DFT results

DFT (PBEsol) run on hexagonal FeP₂Ta₆ (space group P-62m, No. 189), +1.12% shear strain between [1-100] and [11-20] finished: D(E) averaged from about 0.2 eV below to about 0.2 eV above E_F = 0.701 states/eV per atom, total energy per atom referenced to zero strain = 0.645 meV atom⁻¹, shearing stress = 1.190 GPa
r²SCAN+rVV10 run on monoclinic AsBa₂GeSb (space group P2₁/m, No. 11) (remark: doubtful) finished: D(E) averaged from about 0.2 eV below to about 0.2 eV above E_F = 0.101 states/eV per atom
DFT (r2SCAN) run on hexagonal LiMg₇ (space group P-6m2, No. 187) finished: D(E) averaged from about 0.2 eV below to about 0.2 eV above E_F = 0.335 states/eV per atom
DFT (PBEsol) run on cubic F₃Ti finished: D(E) averaged from about 0.2 eV below to about 0.2 eV above E_F = 0.541 states/eV per atom, mean Fermi velocity ⟨v_F⟩ = 2.647 10⁵ m/s, spin polarisation of the electronic states near the Fermi level = 99.04 %, VRH shear modulus G = 47.19 GPa, aggregate Young's modulus Y (VRH) = 124.2 GPa, c11 = 284.2 GPa
DFT (r2SCAN) run on Cr8Ir (space group I4/mmm), -1.5% uniaxial strain along [001] finished: D(E) averaged from about 0.2 eV below to about 0.2 eV above E_F = 0.908 states/eV per atom, stress along the uniaxial loading direction (positive for tension) = -7.026 GPa
r²SCAN+rVV10 run on V6NO (space group R-3) finished: D(E) averaged from about 0.2 eV below to about 0.2 eV above E_F = 0.793 states/eV per atom
DFT (PBEsol) run on rhombohedral Cl₆CuNa₂Sn (space group R3, No. 146) finished: D(E) averaged from about 0.2 eV below to about 0.2 eV above E_F = 0.186 states/eV per atom
OFR2 run on rhombohedral C₄Hf₅O (space group R-3m, No. 166) finished: D(E) averaged from about 0.2 eV below to about 0.2 eV above E_F = 0.273 states/eV per atom
DFT (r2SCAN) run on Pt2Si3 (space group P63/mmc), +3% biaxial strain in the (10-10) plane, other dimensions held finished: D(E) averaged from about 0.2 eV below to about 0.2 eV above E_F = 0.293 states/eV per atom, average in-plane normal stress (+ tensile, − compressive) = 10.68 GPa
HSE12 run on tetragonal CuGe₂LaZn (space group I-4m2, No. 119), on the lattice of SrCuZnGe2 finished: D(E) averaged from about 0.2 eV below to about 0.2 eV above E_F = 0.278 states/eV per atom
DFT (r2SCAN) run on BaRh3Zn2 (space group P6/mmm), -2.4% biaxial strain in the (0001) plane (remark: doubtful: the average over energy may be far from the value at the Fermi level itself, and can even change the other way) finished: D(E) averaged from about 0.2 eV below to about 0.2 eV above E_F = 0.981 states/eV per atom
MS-PBEl run on monoclinic Ag₄Pb (space group C2/m, No. 12) (remark: doubtful: the cells may differ in a second way, such as a distortion that only some of them made, so their differences needn't come from the stated change) finished: D(E) averaged from about 0.2 eV below to about 0.2 eV above E_F = 0.245 states/eV per atom
DFT-LDA run on UIrGa5 (space group P4/mmm), +1.5% uniaxial strain along [100] finished: D(E) averaged from about 0.2 eV below to about 0.2 eV above E_F = 0.631 states/eV per atom
DFT-LDA run on rhombohedral AsBaNa₆ (space group R-3m, No. 166) finished: D(E) averaged from about 0.2 eV below to about 0.2 eV above E_F = 0.541 states/eV per atom
DFT-LDA run on Ca2TlGaN2 (space group P4mm) (remark: doubtful: the k-mesh, or the interpolation on it, may be too coarse) finished: D(E) averaged from about 0.2 eV below to about 0.2 eV above E_F = 0.132 states/eV per atom
DFT (r2SCAN) run on monoclinic Mo₃S₂Se₂ (space group C2/m, No. 12), on the lattice of Bi3Se2S2 finished: D(E) averaged from about 0.2 eV below to about 0.2 eV above E_F = 0.286 states/eV per atom, spin polarisation of the electronic states near the Fermi level = 100 %, largest local spin magnetic moment μ_spin = 3.506 μB